AlAs (aluminum arsenide), Ge_Al, charge +1, atom: Al with 4 As at 2.45 to 2.49 Å, 4.0 Å from the defect
functional: HSE06 ΔSCF on r²SCAN geometries
remark: such values missed their lab check, which had only other elements
core-level Al 2p binding-energy shift (relative to the perfect crystal): 0.33 eV

α-aluminum oxide, Hf_Al–Hᵢ center, charge 0, atom: Al with 1 H at 1.77 Å and 6 O at 1.88 to 2.06 Å, 1.8 Å from the defect
functional: PBEsol ΔSCF on r²SCAN geometries
remark: such values missed their lab check, which had only other elements
core-level Al 2p binding-energy shift (relative to the perfect crystal): 0.08 eV

InGaZnO₄ (IGZO) (space group P2/m), Al_Zn–Mg_Zn center, Ga and Zn ordered in rows, charge +1, atom: Al with 5 O at 1.79 to 2.23 Å, part of the defect
functional: PBEsol ΔSCF on r²SCAN geometries
remark: such values missed their lab check, which had only other elements
core-level Al 2p binding-energy shift (relative to Al on Ga's site at charge 0): 0.55 eV

ordered Hf₀.₅Zr₀.₅O₂ (space group Pc), Al_Hf–Al_Zr center, polar orthorhombic phase, Hf and Zr in alternate (001) planes, charge -2, atom: Al with 6 O at 1.88 to 2.16 Å, part of the defect
functional: HSE06 ΔSCF on r²SCAN geometries
remark: such values missed their lab check, which had only other elements
core-level Al 2p binding-energy shift (relative to Al on Hf's site at charge -1): -0.44 eV

AlN (aluminum nitride), C_N–V_N center, charge 0, atom: Al with 1 C at 1.86 Å and 2 N at 1.87 Å, 1.9 Å from the defect
functional: PBEsol ΔSCF on r²SCAN geometries
remark: such values missed their lab check, which had only other elements
core-level Al 2p binding-energy shift (relative to the perfect crystal): -0.41 eV

amorphous Al₂O₃ with an amorphous HfO₂ overlayer, Al atom (bonded to 4 O at 1.72 to 2.02 Å; 1.8 Å from the defect's centre; 1.6 Å into the amorphous Al2O3 from the interface) at an O vacancy (charge 0; 1.9 Å into the amorphous Al2O3 from the interface) in a stack
functional: PBEsol ΔSCF on HSE06 geometries
remark: atoms' shifts narrowly missed their lab check; one small model of the interface; the frozen core made Al's shifts 12% off in test molecules
core-level Al 2p binding-energy shift (relative to the same atom without the defect): -0.66 eV
initial-state part of the Al 2p shift (relative to the same atom without the defect): -0.23 eV
final-state (screening) part of the Al 2p shift (relative to the same atom without the defect): -0.43 eV

metal-insulator-metal stack (amorphous Al₂O₃, TaN(001) electrodes, O excess of 4.8 atoms/nm²), Al atom (bonded to 6 O at 1.88 to 2.05 Å; 3.9 Å into the amorphous Al2O3 from the electrode's outer plane) in a stack
functional: PBEsol ΔSCF on r²SCAN geometries
remark: atoms' shifts narrowly missed their lab check; one small model of the interface; the stack has a lower, rebuilt form; the shift's zero is unsure by a few tenths of an eV; the frozen core made Al's shifts 12% off in test molecules
core-level Al 2p binding-energy shift (relative to the mean line 3 to 5.5 Å from the metal in the amorphous Al2O3): 0.17 eV
initial-state part of the Al 2p shift (relative to the mean line 3 to 5.5 Å from the metal in the amorphous Al2O3): 0.27 eV
final-state (screening) part of the Al 2p shift (relative to the mean line 3 to 5.5 Å from the metal in the amorphous Al2O3): -0.10 eV

monoclinic HfO₂(001) film with Ti₃AlC(001) top and bottom electrodes, Al atom (bonded to 8 Ti at 2.69 to 2.86 Å and 1 Hf at 3.00 Å; in the electrode's outer plane) in a stack
functional: PBEsol ΔSCF on r²SCAN geometries
remark: atoms' shifts narrowly missed their lab check; one small model of the interface; the stack's own moments are left out; the frozen core made Al's shifts 12% off in test molecules
core-level Al 2p binding-energy shift (relative to the mean line inside the electrode): -0.46 eV
initial-state part of the Al 2p shift (relative to the mean line inside the electrode): -0.36 eV
final-state (screening) part of the Al 2p shift (relative to the mean line inside the electrode): -0.10 eV

amorphous SiO₂ with an amorphous Al₂O₃ overlayer, Al atom (bonded to 1 H at 1.62 Å and 4 O at 1.74 to 1.94 Å; bonded to the added H; 1.2 Å into the amorphous Al2O3 from the interface) at interstitial H (charge -1; 0.5 Å into the amorphous Al2O3 from the interface) in a stack
functional: r²SCAN ΔSCF on HSE06 geometries
remark: atoms' shifts narrowly missed their lab check; one small model of the interface; includes a wider rearrangement of the stack; the frozen core made Al's shifts 12% off in test molecules
core-level Al 2p binding-energy shift (relative to the same atom without the defect): -1.01 eV

amorphous Al2O3 between TiN(001) electrodes with 5.2 more O per nm², Al atom (bonded to 4 O at 1.76 to 1.87 Å; bonded to the added O; 3.2 Å into the amorphous Al2O3 from the electrode's outer plane) at interstitial O (2.1 Å into the amorphous Al2O3 from the electrode's outer plane) in a stack
functional: LAK ΔSCF on r²SCAN geometries
remark: atoms' shifts narrowly missed their lab check; one small model of the interface; the stack has a lower, rebuilt form; includes a wider rearrangement of the stack; atoms move off their sites; the frozen core made Al's shifts 12% off in test molecules
core-level Al 2p binding-energy shift (relative to the same atom without the defect): 0.36 eV

(110) In₀.₅Ga₀.₅As capped with Al₂O₃, Al atom (bonded to 5 O at 1.78 to 1.95 Å; 5.3 Å into the amorphous Al2O3 from the interface) in a stack
functional: PBEsol ΔSCF on HSE06 geometries
remark: atoms' shifts narrowly missed their lab check; one small model of the interface; the alloy is an ordered stand-in; the frozen core made Al's shifts 12% off in test molecules
core-level Al 2p binding-energy shift (relative to the mean line inside the amorphous Al2O3): 0.13 eV
initial-state part of the Al 2p shift (relative to the mean line inside the amorphous Al2O3): 0.14 eV
final-state (screening) part of the Al 2p shift (relative to the mean line inside the amorphous Al2O3): -0.01 eV

amorphous Al₂O₃ with an amorphous ZrO₂ overlayer, Al atom (bonded to 5 O at 1.82 to 1.97 Å; 1.6 Å from the defect's centre; 0.1 Å into the amorphous ZrO2 from the interface) at an O vacancy (charge +1; spin moment 1 μB; 1.7 Å into the amorphous ZrO2 from the interface) in a stack
functional: r²SCAN ΔSCF on HSE06 geometries
remark: atoms' shifts narrowly missed their lab check; one small model of the interface; the mean of any spin-split line; includes a wider rearrangement of the stack; the carrier is trapped on other atoms nearby; the frozen core made Al's shifts 12% off in test molecules; includes this model's interface dipole
core-level Al 2p binding-energy shift (relative to the mean line inside the amorphous Al2O3 without the defect): 0.38 eV

amorphous In₃GaZn₂O₈ with an amorphous Al₂O₃ overlayer, Al atom (bonded to 4 O at 1.74 to 1.82 Å; 4.8 Å from the defect's centre; 0.3 Å into the amorphous In3GaZn2O8 from the interface) at an O vacancy with added NH (charge +3; spin moment 1 μB; 1.0 Å into the amorphous In3GaZn2O8 from the interface) in a stack
functional: PBEsol ΔSCF on HSE06 geometries
remark: atoms' shifts narrowly missed their lab check; one small model of the interface; the mean of any spin-split line; includes a wider rearrangement of the stack; atoms move off their sites; the frozen core made Al's shifts 12% off in test molecules
core-level Al 2p binding-energy shift (relative to the same atom without the defect): 0.49 eV

amorphous Al2O3 on amorphous Si3N4, Al atom (bonded to 1 O at 1.72 Å and 3 N at 1.81 to 1.94 Å; 0.8 Å into the amorphous Si3N4 from the interface) in a stack
functional: PBEsol ΔSCF on HSE06 geometries
remark: atoms' shifts narrowly missed their lab check; one small model of the interface; the frozen core made Al's shifts 12% off in test molecules; the band offset between the layers probably has the wrong sign
core-level Al 2p binding-energy shift (relative to the mean line inside the amorphous Al2O3): -1.58 eV
initial-state part of the Al 2p shift (relative to the mean line inside the amorphous Al2O3): -1.19 eV
final-state (screening) part of the Al 2p shift (relative to the mean line inside the amorphous Al2O3): -0.39 eV

baddeleyite-type hafnia, Al_Hf–Si_Hf center, charge -1, atom: Al with 6 O at 1.85 to 2.01 Å, part of the defect
functional: PBEsol ΔSCF on r²SCAN geometries
remark: such values missed their lab check, which had only other elements
core-level Al 2p binding-energy shift (relative to Al on Hf's site at charge -1): -0.18 eV

(0001) Al₀.₂₅Ga₀.₇₅N capped with Al₂O₃, Al atom (bonded to 3 N at 1.89 to 1.98 Å and 1 Ga at 2.68 Å; 1.8 Å from the defect's centre; 6.2 Å into the Al0.25Ga0.75N from the interface at the Ga face (0001) of Al0.25Ga0.75N) at an N vacancy (charge -1; 6.1 Å into the Al0.25Ga0.75N from the interface at the N face (000-1) of Al0.25Ga0.75N) in a stack
functional: r²SCAN ΔSCF on HSE06 geometries
remark: atoms' shifts narrowly missed their lab check; one small model of the interface; the glass has partly ordered; the frozen core made Al's shifts 12% off in test molecules
core-level Al 2p binding-energy shift (relative to the mean line inside the Al0.25Ga0.75N without the defect): -0.65 eV

diamond cubic Si (space group Fd-3m), Al on Si's site next to Sb on Si's site, charge 0, atom: Al with 3 Si at 2.40 Å and 1 Sb at 2.61 Å, part of the defect
functional: HSE06 ΔSCF on r²SCAN geometries
remark: such values missed their lab check, which had only other elements; one k-point can split like atoms by about 0.3 eV
core-level Al 2p binding-energy shift (relative to Al on Si's site at charge -1): 0.66 eV

amorphous InGaZnO₄ with an amorphous Al₂O₃ overlayer, Al atom (bonded to 4 O at 1.76 to 1.81 Å; 3.1 Å from the defect's centre; 1.2 Å into the amorphous Al2O3 from the interface) at an O vacancy (charge 0; 2.0 Å into the amorphous Al2O3 from the interface) in a stack
functional: PBEsol ΔSCF on HSE06 geometries
remark: atoms' shifts narrowly missed their lab check; one small model of the interface; includes a wider rearrangement of the stack; the frozen core made Al's shifts 12% off in test molecules; not converged with the cell's size
core-level Al 2p binding-energy shift (relative to the mean line inside the amorphous Al2O3 without the defect): 0.40 eV
initial-state part of the Al 2p shift (relative to the mean line inside the amorphous Al2O3 without the defect): 0.48 eV

β-silicon nitride, Al_Si–C_N center, charge 0, on the N site with 3 Si at 1.73 Å, atom: Al with 3 N at 1.82 Å and 1 C at 1.98 Å, part of the defect
functional: HSE06 ΔSCF on r²SCAN geometries
remark: such values missed their lab check, which had only other elements
core-level Al 2p binding-energy shift (relative to Al on Si's site at charge -1): 0.33 eV

rhombohedral LAO, Ge_Al, charge +1, atom: Al with 6 O at 1.89 to 1.94 Å, 3.8 Å from the defect
functional: PBEsol ΔSCF on r²SCAN geometries
remark: such values missed their lab check, which had only other elements
core-level Al 2p binding-energy shift (relative to the perfect crystal): 0.18 eV

Al₂O₃ on GaAs(001) (Ga-term.), Al atom (bonded to 4 O at 1.74 to 1.82 Å; 6.5 Å into the amorphous Al2O3 from the interface) in a stack
functional: PBEsol ΔSCF on HSE06 geometries
remark: atoms' shifts narrowly missed their lab check; one small model of the interface; the frozen core made Al's shifts 12% off in test molecules
core-level Al 2p binding-energy shift (relative to the mean line inside the amorphous Al2O3): -0.04 eV
initial-state part of the Al 2p shift (relative to the mean line inside the amorphous Al2O3): -0.10 eV
final-state (screening) part of the Al 2p shift (relative to the mean line inside the amorphous Al2O3): 0.06 eV

(0001) GaN capped with Al₂SiO₅, Al atom (bonded to 5 O at 1.72 to 2.01 Å; 4.8 Å into the amorphous Al2SiO5 from the interface at the Ga face (0001) of GaN) in a stack
functional: r²SCAN ΔSCF on HSE06 geometries
remark: atoms' shifts narrowly missed their lab check; one small model of the interface; the frozen core made Al's shifts 12% off in test molecules
core-level Al 2p binding-energy shift (relative to the mean line inside the amorphous Al2SiO5): 0.06 eV

amorphous Al₂O₃ layer on the ZnO(112̄0) substrate, Al atom (bonded to 4 O at 1.77 to 1.81 Å; 5.6 Å into the amorphous Al2O3 from the interface) in a stack
functional: r²SCAN ΔSCF on HSE06 geometries
remark: atoms' shifts narrowly missed their lab check; one small model of the interface; the frozen core made Al's shifts 12% off in test molecules
core-level Al 2p binding-energy shift (relative to the mean line inside the amorphous Al2O3): 0.35 eV

low quartz (silica), Al_Si–As_Si center, charge 0, atom: Al with 4 O at 1.71 to 1.81 Å, part of the defect
functional: PBEsol ΔSCF on r²SCAN geometries
remark: such values missed their lab check, which had only other elements
core-level Al 2p binding-energy shift (relative to Al on Si's site at charge -1): 1.27 eV

(001)Si/Al₂O₃ structure, Al atom (bonded to 5 O at 1.76 to 1.97 Å; 1.9 Å from the defect's centre; 2.1 Å into the amorphous Al2O3 from the interface) at an O vacancy (charge 0; 0.2 Å into the amorphous Al2O3 from the interface) in a stack
functional: HSE06 ΔSCF
remark: atoms' shifts narrowly missed their lab check; one small model of the interface; includes a wider rearrangement of the stack; the frozen core made Al's shifts 12% off in test molecules
core-level Al 2p binding-energy shift (relative to the same atom without the defect): -0.10 eV

W(110)/a-Al₂O₃/W(110) (+6.2 O/nm²), Al atom (bonded to 5 O at 1.80 to 1.93 Å; 3.0 Å into the amorphous Al2O3 from the electrode's outer plane) in a stack
functional: LAK ΔSCF on r²SCAN geometries
remark: atoms' shifts narrowly missed their lab check; one small model of the interface; the stack has a lower, rebuilt form; the shift's zero is unsure by a few tenths of an eV; the frozen core made Al's shifts 12% off in test molecules
core-level Al 2p binding-energy shift (relative to the mean line 3 to 5.5 Å from the metal in the amorphous Al2O3): -0.53 eV

amorphous InGaZn₄O₇ with an amorphous Al₂O₃ overlayer, Al atom (bonded to 4 O at 1.81 to 2.05 Å and 1 N at 1.90 Å; bonded to the added N; 2.1 Å into the amorphous Al2O3 from the interface) at an O vacancy with added NH (charge 0; at the interface) in a stack
functional: PBEsol ΔSCF on HSE06 geometries
remark: atoms' shifts narrowly missed their lab check; one small model of the interface; includes a wider rearrangement of the stack; atoms move off their sites; the frozen core made Al's shifts 12% off in test molecules
core-level Al 2p binding-energy shift (relative to the mean line inside the amorphous Al2O3 without the defect): -0.42 eV
initial-state part of the Al 2p shift (relative to the mean line inside the amorphous Al2O3 without the defect): -0.25 eV
final-state (screening) part of the Al 2p shift (relative to the mean line inside the amorphous Al2O3 without the defect): -0.17 eV

amorphous Al2O3 on bixbyite In2O3(001), Al atom (bonded to 4 O at 1.75 to 1.81 Å; 2.1 Å from the defect's centre; 2.0 Å into the amorphous Al2O3 from the interface) at an O vacancy (charge +2; 1.2 Å into the amorphous Al2O3 from the interface) in a stack
functional: r²SCAN ΔSCF on HSE06 geometries
remark: atoms' shifts narrowly missed their lab check; one small model of the interface; the frozen core made Al's shifts 12% off in test molecules; not converged with the cell's size
core-level Al 2p binding-energy shift (relative to the same atom without the defect): 1.11 eV

fully strained Al₀.₂₅Ga₀.₇₅N epilayer on GaN(0001), Al atom (bonded to 4 N at 1.90 to 1.91 Å; 3.4 Å from the defect's centre; 1.0 Å into the Al0.25Ga0.75N from the interface at the N face (000-1) of GaN) at interstitial H (charge +1; 0.2 Å into the GaN from the interface at the N face (000-1) of GaN) in a stack
functional: r²SCAN ΔSCF on HSE06 geometries
remark: atoms' shifts narrowly missed their lab check; one small model of the interface; the alloy is an ordered stand-in; the frozen core made Al's shifts 12% off in test molecules
core-level Al 2p binding-energy shift (relative to the mean line inside the Al0.25Ga0.75N without the defect): 0.35 eV